{"compound": "the aqueous equilibrium [Pb(H2O)6]²⁺ + C2H3O2⁻ ⇌ [Pb(C2H3O2)(H2O)3]⁺ + 3 H2O", "system": "ligand, in any protonation state: acetate", "method": "ωB97M-V/SMD//B3LYP-D4 with no outer waters", "remark": "this method missed its lab check; the method's mean absolute error on like measurements is 8.1 log units", "decadic logarithm of the complexation constant at 25 °C": 9.8, "ΔG° of reaction at 25 °C [kJ mol⁻¹]": -55.7}
{"compound": "an isolated pair of neutral C and S atoms", "system": "lowest electronic state found, relative to the separate atoms", "method": "scalar-relativistic CCSD(T)", "remark": "not checked against measurements; the basis may hold a barely bound electron too tightly", "interatomic potential energy U(r) at r = 0.15 Å [eV]": 3815.7}
{"compound": "the reaction CH3OH* + Cl* → CH3O* + HCl* on Ir(111) precovered with 7.8 Cl per nm²", "system": "1.03 nm² cell", "method": "optB88-vdW//rev-vdW-DF2", "remark": "not checked against measurements; the layer rearranges into a higher form than its reference, and a lower one may exist; the search may have missed a lower arrangement of the layer", "reaction energy with each species adsorbed separately [eV]": 0.98}
{"compound": "aluminum nitride", "space_group": "P6₃mc", "system": "decohesion at a (101̄0) layer of beryllium atoms substituting for aluminum, wurtzite, 1.62 Be atoms/nm² (1 per 4 primitive surface cells), charge-neutral supercell, cleaved across an interlayer spacing of 1.79 Å, both faces terminated by Al and N", "method": "r²SCAN", "remark": "not checked against measurements", "change in rigid work of separation per Be atom relative to the pure crystal [eV]": -0.92, "critical cleavage stress σc for rigid separation [GPa]": 43.3, "relative shift of the maximum traction from the pure-crystal value [%]": -2.8}
{"compound": "B2 ruthenium aluminide", "method": "TASK", "remark": "not checked against measurements", "total Fermi surface area, summed over both spins [Å⁻²]": 55.1, "average carrier speed at the Fermi level [×10⁵ m/s]": 7.78, "density of states at the Fermi level [states/(eV atom)]": 0.734}
{"compound": "Mo", "space_group": "Im-3m", "system": "Ti on Mo's site at the 1/2⟨111⟩ 71° mixed dislocation, Burgers vector 1/2⟨111⟩, line along ⟨111⟩, glide plane (110), one defect per 8.1 Å of line", "method": "RPBE on PBEsol geometries", "remark": "the same calculation in r2SCAN missed its lab check in other metals; only the best place tried, as it's hardly bound or is repelled", "Eb to the dislocation, positive if attractive [eV]": 0.02}
{"compound": "bare (100) face of TiN", "system": "reaction RuCp2 → C10H9Ru* + H* (by C-H scission, with the H going to the surface's N; RuCp2 = bis(cyclopentadienyl)ruthenium) at a full inhibitor layer of trimethoxy(propyl)silane (bound by Si(nPr)(OMe)3 → SiC5H13O2* + CH3O*; 1.7 per nm²), less one molecule per cell,, A = 1.78 nm², P = 10 Pa", "method": "transition-state theory on rev-vdW-DF2//r²SCAN+rVV10", "remark": "not checked against measurements; with estimated vibrations", "common logarithm of the forward reaction rate coefficient (per second, from the adsorbed state) at 250 °C": 4.1}
{"compound": "4H-silicon carbide", "system": "B-H pair (B_C–Hᵢ), 4H polytype, charge -1, spin 1/2, on the quasi-cubic site of C, about Cs symmetry, nucleus: C with 4 Si at 1.87 to 1.89 Å, 3.44 Å from the atom with the most spin", "method": "r²SCAN on HSE06 geometries", "remark": "this charge is never the stable one; in a test radical the isotropic part was over 25% off the all-electron value", "¹³C isotropic hyperfine parameter a_iso [MHz]": 34.1, "anisotropic ¹³C HFC A_aniso (A∥ = A_iso + 2A_aniso) [MHz]": 2.27}
{"compound": "the reaction 1/2 [RhCl3]2(g) + 4 AlI3(g) → RhAl(s) + 3 AlClI2(g) + 3 I2(g)", "method": "optB88-vdW//rev-vdW-DF2", "remark": "this method missed its lab check, putting depositions too far uphill", "ΔE_rxn (electronic) [eV]": -1.12, "reaction free energy at 200 °C with each gas at 1 bar [eV]": -1.96, "reaction free energy at 300 °C with each gas at 1 bar [eV]": -2.12, "reaction free energy at 400 °C with each gas at 1 bar [eV]": -2.28}
{"compound": "dehydrated a-SiO₂ surface carrying free OH groups (1.4 per nm²) alongside strained, exposed Si atoms", "system": "O atom (bonded to H and C, and to Si of the surface) of intact adsorbed BuOH, areal coverage of 0.69 per square nanometer", "method": "PBEsol ΔSCF on r²SCAN+rVV10 geometries", "remark": "its lab check passed, but had no case like this; one small patch, and a learned potential made the glass; the surface is metastable, as it has a lower form", "O 1s XPS binding energy referred to the vacuum level of the surface before adsorption and calibrated to a single measured peak [eV]": 541.00, "binding energy offset of the oxygen 1s photoemission peak from the substrate's own peak [eV]": 2.82}
{"compound": "bare W(110)", "system": "WOCl4 adsorbed on a full inhibitor layer of butanethiol (bound by BuSH → C4H9* + S* + ½ H2; 2.7 per nm²), 1.48 nm² cell", "method": "rev-vdW-DF2//r²SCAN+rVV10", "remark": "not checked against measurements; the adsorbed precursor is ionized, so this holds only at about one per cell", "adsorption energy for molecular (undissociated) adsorption, negative if favorable [eV]": -1.36}
{"compound": "bare Ru(0001) versus methylated amorphous SiO₂ (a model of SiOCH), with 2.8 Si-CH₃ and 1.4 OH per nm²", "system": "initial uptake of tricarbonyl(trimethylenemethane)ruthenium after the inhibitor pentanenitrile (100 Pa; a full layer wherever it stays), p_precursor = 10 Pa", "method": "transition-state theory on rev-vdW-DF2//r²SCAN+rVV10 (no better than guessing on published processes)", "remark": "this method missed its lab check on sticking probabilities; first steps on ideal surfaces, not a film's selectivity; one patch of a glass that a learned potential made; the limits are for a further step that takes 1 s or no time; the slab may have a lower form; this approach missed its lab check on selectivity; uptake on Ru(0001) is rough; uptake on SiOCH may be too low", "lower bound on the orders of magnitude by which uptake is faster on Ru(0001) than on SiOCH at 250 °C": -0.7, "lower bound on the orders of magnitude by which uptake is faster on Ru(0001) than on SiOCH at 350 °C": -0.7, "upper limit of log10(R_Ru(0001)/R_SiOCH) for uptake at 250 °C": 1.7, "upper limit of log10(R_Ru(0001)/R_SiOCH) for uptake at 350 °C": 3.4}
{"compound": "amorphous Al₂O₃ with 7.2 OH/nm²", "system": "reaction O-H* + Hf(NMe2)4 → O-Hf(NMe2)3* + HNMe2 (Hf(NMe2)4 = tetrakis(dimethylamido)hafnium) at a full inhibitor layer of (dimethylamino)trimethylsilane (bound by SiMe3(NMe2) + H* → SiC3H9* + C2H7N; 2.7 per nm²), A = 1.11 nm², P = 10 Pa", "method": "transition-state theory on optB88-vdW//r²SCAN+rVV10", "remark": "not checked against measurements; one patch of a glass that a learned potential made; the slab has a lower form; with estimated vibrations", "log10 of the site-normalized net reaction rate in s⁻¹ at 150 °C, with competing channels neglected": -16.4, "log10 of the site-normalized net reaction rate in s⁻¹ at 250 °C, with competing channels neglected": -14.3, "log10 of the site-normalized net reaction rate in s⁻¹ at 350 °C, with competing channels neglected": -12.9}
{"compound": "amorphous In-Ga-Zn oxide (In:Ga:Zn = 2:1:2)", "system": "Zn atom (bonded to 4 O; 3.29 Å from the defect) at an O vacancy holding one H (charge -1; as H on metal; the missing O was bonded to 2 In and 2 Zn; nearest metals Zn at 2.0 Å, In at 2.1 Å, In at 2.3 Å, Zn at 2.4 Å and Ga at 2.7 Å)", "method": "r²SCAN", "remark": "such values missed their lab check; a learned potential made the glass; it may ionize in a larger cell; metals trap two of the electrons, and in HSE06 such forms are almost never as stable as charge +1", "zinc-67 quadrupolar coupling C_Q [MHz]": 19.3, "asymmetry parameter of the nuclear quadrupole interaction": 0.85}
{"compound": "short-circuited Pt(111)/wurtzite Al₀.₆₇Sc₀.₃₃N(0001)/Pt(111) capacitor", "system": "8 cation planes thick, ordered alloy with zigzag chains of the rarer cation, fcc Pt strained to fit the film, abrupt single-domain model, with 1/3 N removed for each outermost cation at its top interface, polarized toward the top interface, planes counted from the interface that the polarization points away from", "method": "r²SCAN+rVV10", "remark": "not checked against measurements", "mean cation Bader charge q_Bader in cation plane 1 [e]": 2.23, "mean cation Bader charge q_Bader in cation plane 2 [e]": 2.23, "mean cation Bader charge q_Bader in cation plane 3 [e]": 2.23, "mean cation Bader charge q_Bader in cation plane 4 [e]": 2.23, "mean cation Bader charge q_Bader in cation plane 5 [e]": 2.23, "mean cation Bader charge q_Bader in cation plane 6 [e]": 2.22}
{"compound": "reaction Al(CH3CH(CH2)CH3)2(N(CH3)2)* → Al(CH3CH(CH2)CH3)(N(CH3)2)* + CH3CH(CH2)CH3* on Al/Sc-terminated Al3Sc(111)", "method": "harmonic transition-state theory on r²SCAN+rVV10//rev-vdW-DF2", "remark": "the same calculation in rev-vdW-DF2 missed its lab check on barriers", "log10 of the rate constant of the forward reaction in s⁻¹ at 200 °C": 7.2, "log10 of the rate constant of the forward reaction in s⁻¹ at 300 °C": 8.2, "log10 of the rate constant of the forward reaction in s⁻¹ at 400 °C": 8.9, "log10 kb (s⁻¹ per site, unit coverages) at 300 °C": 5.6, "log10 of the reactive uptake coefficient per gas-surface collision at T = 300 °C": 0.0}
{"compound": "glassy Si₂N₂O", "system": "reaction Si-N + HF → Si-F + H-N of one molecule with one Si-N bond, post-reaction structure, one 1.75 Å bond selected for a low transition state, 4 N on the attacked Si, 3 Si on the leaving N, angles to that bond at N of 115° and 154°", "method": "r²SCAN+rVV10", "remark": "a learned potential made the glass; the attacked bond doesn't fully break", "leaving-group distance d(Si–N_lg) at the attacked Si [Å]": 1.96, "distance of the molecule's fluorine atom from the attacked silicon atom [Å]": 1.82, "distance between the attacking molecule's fluorine and the transferring hydrogen [Å]": 1.75, "leaving N–transferred H separation [Å]": 1.03}
{"compound": "beta-Sr₂GeN₂", "system": "relaxed using the r2SCAN functional, a the shortest axis and c the longest", "method": "r²SCAN + spin-orbit coupling + Boltzmann transport with a constant mean free path", "remark": "not checked against measurements; its Fermi surface is small, so slight doping could change this greatly", "transverse ordinary magnetoresistance Δρ/ρ0 (three-axis mean, B × mean free path = 100 T·nm) [%]": 10, "transverse ordinary magnetoresistance Δρ/ρ0 (three-axis mean, B × mean free path = 1000 T·nm) [%]": 220, "relative resistivity change from orbital motion in a longitudinal magnetic field, averaged over three axes at Bℓ = 100 T nm [%]": 5.9, "relative resistivity change from orbital motion in a longitudinal magnetic field, averaged over three axes at Bℓ = 1000 T nm [%]": 41}
{"compound": "clean (111) facet of Cu", "system": "inhibitor layer of FC6H4NH2 (bound by FC6H4NH2 → C6H5NF* + ½ H2), in-plane cell area 1.48 nm²", "method": "rev-vdW-DF2//r²SCAN+rVV10", "remark": "r2SCAN+rVV10 missed its lab check on layers' densities and losses; the full layer is unfavourable at 200 °C and 100 Pa", "saturation density of molecules, until sites are exhausted or further molecules bind over 0.5 eV more weakly than the first [molecules per nm²]": 5.4}
{"compound": "H atom adsorbed on Rh(111) at a NH precoverage of 4.0 nm⁻²", "system": "slab cell with a surface area of 1.01 nm²", "method": "optB88-vdW//rev-vdW-DF2", "remark": "the same calculation in rev-vdW-DF2 missed its lab check on clean surfaces", "E_form (ref. H₂(g)) [eV]": -0.38, "coverage-induced change in adsorption energy from the clean surface (positive if weaker) [eV]": 0.08}
{"compound": "amorphous MoO3 with 4.1 OH per nm² (a model of molybdenum's native oxide)", "system": "reaction MoCl5 → MoCl4* + Cl* at a full inhibitor layer of ethanol (bound by EtOH + OH* → C2H5O* + H2O; 3.4 per nm²), less one molecule per cell,, 1.46 nm² cell", "method": "rev-vdW-DF2//r²SCAN+rVV10", "remark": "not checked against measurements; from a constrained structure, not a true saddle; one patch of a glass that a learned potential made; the top may be a constrained point on the way into the layer", "ETS relative to the separated reactants [eV]": -0.50, "TS energy on the inhibited surface relative to that on the uninhibited surface, each at its best site [eV]": 0.24}
{"compound": "gaseous Si(NMe2)⁺", "system": "singlet, cation of: (dimethylamido)silicon", "method": "ωB97X-D3(BJ)", "zero-point energy [eV]": 2.261}
{"compound": "amorphous WO₃ with 4.1 × 10¹⁴ OH/cm² (model of W native oxide)", "system": "reaction butanal → butanal* (bound by its C and its O), in-plane cell area 1.46 nm²", "method": "rev-vdW-DF2//r²SCAN+rVV10", "remark": "not checked against measurements; one patch of a glass that a learned potential made", "reaction energy to the adsorbed products, relative to the separated reactants [eV]": -0.54}
{"compound": "reduced-density amorphous InGaZnO₄ (ρ = 5.53 g cm⁻³)", "system": "O atom (of those within 4 Å) whose 1s level changes most at an O vacancy (charge +2)", "method": "r²SCAN with a full core hole", "remark": "such values missed their lab check; a learned potential made the glass; some sites include a lasting rearrangement of the glass", "⟨ΔE_centroid⟩ (O K-edge XAS, same atom with defect minus without, mean over 16 sites) [eV]": -0.09, "O K-edge absorption centroid shift relative to the same atom without the defect, minimum over 16 sites [eV]": -0.41, "change in centroid energy of an atom's O K-edge absorption on introducing the defect, highest of 16 sites [eV]": 0.56, "spread (1 s.d.) of the shift in the centre of gravity of the O K-edge absorption among 16 sites [eV]": 0.22}